- InGaPAs (Pm, #6), Si dopant on an As site (site 2 of 3), site fraction 1/6: PET-MAD-S 1.6 (machine-learned potential) substitution energy 1.41 eV
- cubic Gd₂O₃, N dopant on an O site, site fraction 1/24: PBEsol (remark: doubtful) substitution energy 5.37 eV
- ZrTiSe₄ (zirconium titanium selenide), Sb dopant on a Se site (next to 2 Ti and 1 Zr) in a sheet, site fraction 1/24: LDA (remark: doubtful: it includes the strain energy of another functional's geometry) substitution energy 2.24 eV
- SnGe₂SeTe₂ (P3m1, #156), S dopant on a Te site (3-fold site), site fraction 1/8: PET-OMAD-S (machine-learned potential) substitution energy -0.24 eV
- Cd₂InGa₃O₈ (cadmium indium gallium oxide) (R-3m, #166), Cl dopant on an O site (next to 1 Cd and 3 Ga), site fraction 1/16: LDA (remark: doubtful: it includes the strain energy of another functional's geometry) substitution energy 2.58 eV
- Na2S (Pnma), Cd substituting for Na (3-fold site), 1 in 16: MACE-MPA-0+D3(BJ) (machine-learned potential) substitution energy 1.82 eV
- intermetallic BaMg₂Tl (Fm-3m, #225), Sn dopant on a Tl site, site fraction 1/8: PBEsol substitution energy -0.33 eV
- Al₄P₃As (R3m, #160), Sb dopant on an As site, site fraction 1/4: PBEsol substitution energy 1.08 eV